Simulation summary

Calculations on Pt8PdAu3 (C2/m, No. 12) with PBEsol yield a crystal density of 20.21 g/cc, a mean distance to the closest neighbouring atom of 2.764 Å, a lattice parameter along the a axis of 7.852 Å, a cell parameter along the b axis of 7.835 Å, a unit-cell parameter c of 6.343 Å and an angle between the a and c axes of the conventional cell of 108.1 deg.